Computed values

ZrSiSe [P4/nmm] by r2SCAN+rVV10 => shear modulus of elasticity 73 GPa, Young's modulus (Y) 179 GPa